1. Al₂SiO (R3̄m): DFT (r2SCAN) shear modulus 39 GPa, tensile modulus 101 GPa
2. Li₆UZr₂N₆ (lithium uranium zirconium nitride) (P3̄1m): DFT (r2SCAN) shear modulus 94 GPa, tensile modulus 229 GPa
3. Mn5FeCr6N12 (P4/mmm): DFT (r2SCAN) shear modulus 162 GPa, tensile modulus 396 GPa
4. Zr₂S (zirconium sulfide) (P6₃/mmc): r²SCAN+rVV10 shear modulus 68 GPa, tensile modulus 174 GPa
5. Na₂CdTe₂ (sodium cadmium telluride) (Ibam): r²SCAN+rVV10 shear modulus 9 GPa, tensile modulus 24 GPa
6. LiInSiTeSe₃ (P1): r²SCAN+rVV10 shear modulus 12 GPa, tensile modulus 32 GPa
7. n = 2 Ruddlesden–Popper Sr₃Ti₂O₇: DFT (r2SCAN) shear modulus 93 GPa, tensile modulus 232 GPa
8. La-Pt-Ga compound LaPt₂Ga₄ (I4/mmm): r²SCAN+rVV10 shear modulus 25 GPa, tensile modulus 70 GPa
9. CaGa2O(BO3)2 (R-3c): DFT (r2SCAN) shear modulus 31 GPa, tensile modulus 85 GPa
10. Hf12N13 (R-3): DFT (PBEsol) shear modulus 173 GPa, tensile modulus 426 GPa
11. Na₂PdBr₂Cl₂ (Cmce): r²SCAN+rVV10 shear modulus 9 GPa, tensile modulus 24 GPa
12. Mn-Fe-Co compound MnFe₂Co (I4/mmm): DFT (r2SCAN) shear modulus 85 GPa, tensile modulus 216 GPa
13. LiAl₂O₂N (Cmc2₁): r²SCAN+rVV10 shear modulus 77 GPa, tensile modulus 193 GPa
14. LiCa₂ICl₄ (P1̄): DFT (r2SCAN) shear modulus 6 GPa, tensile modulus 16 GPa
15. ordered NbGaGe₀.₅Si₀.₅ (Pmma): DFT (r2SCAN) shear modulus 103 GPa, tensile modulus 252 GPa
16. Ag₂Mg₂₉GeO₃₂ (Cmmm): DFT (r2SCAN) shear modulus 111 GPa, tensile modulus 271 GPa
17. Sc₃Ti₆N₈ (scandium titanium nitride) (P3̄1m): DFT (r2SCAN) shear modulus 167 GPa, tensile modulus 403 GPa
18. Tb₂CdS₄ (terbium cadmium sulfide) (Pnma): DFT (r2SCAN) shear modulus 27 GPa, tensile modulus 70 GPa
19. Ni-Mn-Ga compound Ni₂MnGa (I4/mmm): DFT (r2SCAN) shear modulus 69 GPa, tensile modulus 183 GPa
20. Y₂Rh₆B (yttrium rhodium boride) (Fm3̄m): DFT (r2SCAN) shear modulus 86 GPa, tensile modulus 223 GPa
21. MgAl₂As₂Te (Cmc2₁): DFT (r2SCAN) shear modulus 29 GPa, tensile modulus 74 GPa
22. FeRhAl2 (I4/mmm): DFT (r2SCAN) shear modulus 93 GPa, tensile modulus 236 GPa
23. Au₂ScInO₄ (gold scandium indium oxide) (R3̄m): r²SCAN+rVV10 shear modulus 38 GPa, tensile modulus 106 GPa
24. Sr₂₆SiO₂₇ (R3m): DFT (r2SCAN) shear modulus 48 GPa, tensile modulus 122 GPa